crystal & system & method & remark & initial-state Ga 1s core-level shift (CLS) from the mean Ga binding energy in the defect-free film [eV] & change in the atom's initial-state Ga 1s binding energy on introducing the defect [eV] \\
\hline
amorphous InGaZnO₄ quenched at 270 K/ps & Ga atom (with a share of the trapped electrons; neighbours O at 1.89, 1.90, 1.95 and 2.19 Å; nearest metal Zn at 2.60 Å; 3.64 Å from the defect) at an O vacancy holding one H (charge -1; as H on metal; the missing O was bonded to 2 In and 2 Zn; nearest metals Zn at 1.8 Å, In at 2.1 Å, Zn at 2.1 Å, In at 2.4 Å and Ga at 3.3 Å) & DFT-r2SCAN & not checked against measurements; a learned potential made the glass; it may ionize in a larger cell; metals trap two of the electrons, and in HSE06 such forms are almost never as stable as charge +1; without the cell's charged background, about 0.2 eV higher per unit of positive charge; with the core hole its sign may differ & -0.02 & -0.29 \\